Simulation summary

Sr-doped polar orthorhombic HfO2 (Pca2₁) with Sr on 3.12% of cation sites and charge-compensating vacancies on 1.56% of O sites, coherent with the (001) plane of the polar phase at +3% biaxial strain, in its own most stable orientation, one SQS supercell (Hf31SrO63) by r2SCAN+rVV10 (remark: not checked against measurements) -> energy relative to the polar orthorhombic Pca2_1 film -27.6 meV per formula unit